Simulation summary

According to optB86b-vdW, tetragonal CuSn4 (space group P4/nbm) (remark: doubtful: it includes the strain energy of another functional's geometry) has a ΔE_f of -0.02 eV/atom. According to optB88-vdW, monoclinic Sr5N2S2 (space group C2/m) (remark: doubtful: it includes the strain energy of another functional's geometry) has a ΔE_f of -1.46 eV/atom. According to HSE06+D3(BJ), orthorhombic TaMoSe4 (space group Pmma) (remark: doubtful: it includes the strain energy of another functional's geometry) has a ΔE_f of -0.81 eV/atom. At the HSE06 hybrid DFT level, orthorhombic Sr2CeO4 (space group Pbam) shows a ΔE_f of -3.21 eV/atom. At the r2SCAN+D3(BJ) level, Y4SiSbTe2 (space group P2/m) shows a ΔE_f of -1.47 eV/atom. According to rMS-RPBEl, monoclinic Pt2AuAg8 (space group C2/m) (remark: doubtful: it includes the strain energy of another functional's geometry) has a ΔE_f of 0.01 eV/atom. According to DFT (PBEsol), tetragonal Ag12InSn2 (space group I4/m) has a ΔE_f of -0.04 eV/atom. According to DFT (PBEsol), orthorhombic Ti3Cu4Si4 (space group Immm) has a ΔE_f of -0.50 eV/atom. According to mBEEF, orthorhombic BaMgSi (space group Pnma) has a ΔE_f of -0.40 eV/atom. At the DFT (PBEsol) level, cubic TiWMoAl (space group F-43m) shows a ΔE_f of -0.12 eV/atom. At the PBEsol+D3 level, K4OBr2 (space group I4/mmm) (remark: doubtful: it includes the strain energy of another functional's geometry) shows a ΔE_f of -1.79 eV/atom. According to HSE06 hybrid DFT, tetragonal Rh2Zn (space group I4/mmm) (remark: doubtful: it includes the strain energy of another functional's geometry) has a ΔE_f of -0.24 eV/atom.